Simulation summary

According to HSE06, Au on Al's site in In3AlAs4 (P-43m) (an ordered alloy) (remark: a lower state may be missing) has an E_ZPL (electron capture, initial charge 0) of 0.57 eV.

According to r²SCAN ΔSCF, an O atom (bonded to 2 Hf at 2.12 to 2.23 Å and 2 Zr at 2.20 to 2.33 Å; 3.2 Å from the defect's centre; 4.0 Å into the orthorhombic Hf0.5Zr0.5O2 from the electrode's outer plane that the polarization points towards) at interstitial O (1.9 Å into the orthorhombic Hf0.5Zr0.5O2 from the electrode's outer plane that the polarization points towards) in a stack of W(001)/Hf0.5Zr0.5O2 (orthorhombic)/W(001) + 6.0 O/nm² (remark: atoms' shifts narrowly missed their lab check; one small model of the interface; the stack has a lower, rebuilt form; includes a wider rearrangement of the stack; the oxide's binding energies are probably too high) has an O 1s XPS peak position in binding energy (EF = 0, calibrated to one measured peak) of 530.64 eV.

At the optB88-vdW//rev-vdW-DF2 level, the reaction Cu(hfac)(cod)* → Cu(cyclo[CCH2CH2CHCHCH2CH2CH])(hfac)* + H* on Al-terminated θ-CuAl2(001) precovered with 1.6 CH3CH(CH2)CH3 per nm² (1.83 nm² cell, cod: 1,5-cyclooctadiene, hfac: hexafluoroacetylacetonate) (remark: the same calculation in rev-vdW-DF2 missed its lab check on clean surfaces' barriers; the surface itself rearranges; an adsorbed state may be short-lived; it may split as it lands; the layer has a lower arrangement that the search missed; the barrier may be too high, as the path starts above the reactants' lowest state; the barrier may be too low, as DFT didn't follow the whole path) shows a reaction barrier measured from the adsorbed reactant of 1.07 eV.

At the r²SCAN level, Ta diffusing by the vacancy mechanism in vanadium aluminium carbide (V2AlC) (P63/mmc) (substitutional on the Al site, paired with V_Al) (remark: not checked against measurements) shows a binding energy of the solute–vacancy pair (positive values mean binding) of 0.01 eV.